* V3Cr2 in I4/mmm, (105) surface: r2SCAN meta-GGA surface energy 2.8 J/m²
* BiCu3Se4 in I-42m, (112) surface: r2SCAN meta-GGA surface energy 0.3 J/m²
* (122)-oriented Cu13Li3 surface in Amm2: r2SCAN meta-GGA surface energy 1.4 J/m²
* Ga3AlP4 in I-42m, (110) surface: r2SCAN meta-GGA surface energy 0.9 J/m²
* KBiW2O8 in C2/c, (010) surface: r2SCAN meta-GGA surface energy 0.5 J/m²
* CuGa2AsS2 in I-4m2, (001) surface: r2SCAN+rVV10 surface energy 0.6 J/m²
* (100)-oriented Bi5InHg2 surface in Cm: r2SCAN+rVV10 surface energy 0.5 J/m²
* (311)-oriented Mo2Zr Laves phase surface: r2SCAN meta-GGA surface energy 2.7 J/m²
* (101)-oriented Ga2MnF6 surface in Pnma: r2SCAN+U surface energy 0.4 J/m²
* (112)-oriented VInO4-III surface: r2SCAN meta-GGA surface energy 0.8 J/m²
* (121)-oriented Ag3LiO2 surface in Ibam: r2SCAN meta-GGA (remark: may be polar) surface energy 0.9 J/m²
* Mg3NbRh4 in Pmmm, (011) surface: r2SCAN meta-GGA surface energy 1.9 J/m²
* Cu3SiTe4 in I-42m, (001) surface: r2SCAN+rVV10 surface energy 0.5 J/m²
* Th2Al2C3 in Pnnm, (100) surface: r2SCAN meta-GGA surface energy 1.6 J/m²
* (111)-oriented AlPtLi2 surface in F-43m: r2SCAN meta-GGA surface energy 0.9 J/m²
* (011)-oriented HoTeO3Cl surface in Pnma: r2SCAN+rVV10 surface energy 0.8 J/m²
* (110)-oriented MnCa2F6 surface in P42/mnm: r2SCAN+U surface energy 0.6 J/m²
* (101)-oriented FeSb2 surface in Pnnm: r2SCAN meta-GGA surface energy 0.8 J/m²
* CrNiP in Pnma, (210) surface: r2SCAN meta-GGA surface energy 1.4 J/m²
* Li5Hf3Se8 in R-3m, (01-12) surface: r2SCAN+rVV10 surface energy 0.6 J/m²
* Lu4Zr3O12 in P-1, (01-2) surface: r2SCAN meta-GGA surface energy 1.1 J/m²
* (10-11)-oriented BaSiTeO6 surface in P312: r2SCAN+rVV10 (remark: may be polar) surface energy 1.1 J/m²
* Au8Cd in I4/mmm, (100) surface: r2SCAN meta-GGA surface energy 1.0 J/m²
* (20-1)-oriented Ni5Fe surface in C2/m: r2SCAN meta-GGA surface energy 2.2 J/m²